Simulation summary

[LAK with a full core hole on r2SCAN geometries] amorphous InGaZnO4 of low density (4.75 g/cm³), O atom (neighbours Ga at 1.82 Å (which has 3 O), Ga at 1.89 Å (4 O), In at 2.22 Å (5 O); 2.98 Å from the defect) at an O vacancy (charge +2; the missing O was bonded to 1 Ga and 2 Zn; nearest metals Ga at 2.5 Å, Zn at 2.8 Å, Zn at 2.9 Å, In at 3.0 Å and Ga at 3.7 Å) (remark: such values missed their lab check; a learned potential made the glass): chemical shift of the O K absorption edge onset vs. the same atom with the defect absent = -0.18 eV, change in oxygen K-edge X-ray absorption centroid energy from that of the same atom without the defect = 0.03 eV